Calculated properties

r2SCAN+rVV10 run on tetragonal BiIn₂Se₄ (space group P4/nnc, tetragonal) finished: effective mass of conduction electrons within the a–b plane = 0.46 m0, conduction-band effective mass along c = 0.25 m0
r2SCAN+rVV10 run on hexagonal CsSnBi (space group P6₃mc, hexagonal) finished: effective mass of conduction electrons within the a–b plane = 0.28 m0, conduction-band effective mass along c = 0.22 m0
r2SCAN+rVV10 run on LiUSn2S5 (space group Cmc21) finished: conduction-band effective mass along c = 7.3 m0, electron effective mass along [100] = 16 m0, electron effective mass along the b axis = 31 m0
r2SCAN+rVV10 run on monoclinic K₂Tl₂PbCl₆ (space group C2/m, monoclinic) finished: effective mass of electrons at an angle of 9° to the normal of the ab plane = 0.47 m0, electron effective mass along the b axis = 0.50 m0, electron effective mass along a direction 9° from [100] = 2.4 m0
r²SCAN run on monoclinic Ca₂LaNbO₆ (space group Pc, monoclinic) finished: electron effective mass along the b axis = 1.4 m0, electron mass in a direction 18° away from the perpendicular to the b–c plane = 2.2 m0, electron m* at 18° relative to the c axis = 2.3 m0
r²SCAN run on monoclinic Na₂MgSn₂S₆ (space group C2/m, monoclinic) finished: electron effective mass along [100] = 0.49 m0, electron effective mass along the b axis = 0.96 m0, conduction-band effective mass normal to the (001) plane = 1.2 m0
r2SCAN+rVV10 run on C14H15NO6 (space group P-1) finished: conduction-band effective mass at 7° from [11̄0] = 14 m0
r²SCAN run on triclinic CsC₂N₇O₆ (space group P1̄, triclinic) finished: electron effective mass along a direction 9° from [100] = 11 m0, me* at 7° from b = 17 m0